crystal & system & theory & remark & log10 of the rate constant of the reaction from the adsorbed state in s⁻¹ (250 °C) \\
\hline
methylated amorphous SiO2 (a model of SiOCH), with 2.8 Si-CH3 and 1.4 OH per nm², carrying the product of O-H* + Ru(EtCp)(dmpd) → O-Ru(EtCp)* + Hdmpd & reaction Ru(EtCp)* + H2 → RuH* + EtCpH, supercell area 1.45 nm², p_gas = 10 Pa & transition-state theory on HSE06-D3(BJ)//r²SCAN+rVV10 & not checked against measurements; from a constrained structure, not a true saddle; one patch of a glass that a learned potential made; the precursor's own reaction is doubtful; the slab may have a lower form; with estimated vibrations & 5.2 \\
a-Si3N4 with an areal density of 4.3 per nm² for NH2 and 4.3 per nm² for NH & reaction [C5H7O2]* + HfCpCl3 → Cl* + [C5H7O2]Hf(C5H5)Cl2 (HfCpCl3 = trichloro(cyclopentadienyl)hafnium) at a full inhibitor layer of acetylacetone (enol) (bound by Hacac + NH2* → C5H7O2* + NH3; 3.4 per nm²), less one molecule per cell,, supercell area 1.16 nm², p_gas = 10 Pa & transition-state theory on ωB97M-V//r²SCAN+rVV10 & not checked against measurements; its edge-sharing tetrahedra may be unusually reactive; one patch of a glass that a learned potential made; the slab has a lower form; with estimated vibrations & -8.7 \\
amorphous Al2O3 surface with an OH density of 7.2 nm⁻² & reaction C3H9Si* + H2 → C3H10Si + H* at a full inhibitor layer of (diethylamino)trimethylsilane (bound by SiMe3(NEt2) + H* → SiC3H9* + C4H11N; 2.7 per nm²), supercell area 1.11 nm², p_gas = 10 Pa & transition-state theory on optB88-vdW//r²SCAN+rVV10 & r2SCAN+rVV10 missed its lab check on layers' densities and losses; one patch of a glass that a learned potential made; the slab has a lower form; with estimated vibrations & -12.1 \\
amorphous HfO2 surface with an OH density of 6.7 nm⁻² & reaction C4H12NSi* + H2 → C4H13NSi + H* at a full inhibitor layer of bis(dimethylamino)dimethylsilane (bound by SiMe2(NMe2)2 + H* → SiC4H12N* + C2H7N; 1.7 per nm²), supercell area 1.19 nm², p_gas = 10 Pa & transition-state theory on rev-vdW-DF2//r²SCAN+rVV10 & r2SCAN+rVV10 missed its lab check on layers' densities and losses; from a constrained structure, not a true saddle; one patch of a glass that a learned potential made; with estimated vibrations & -16.1 \\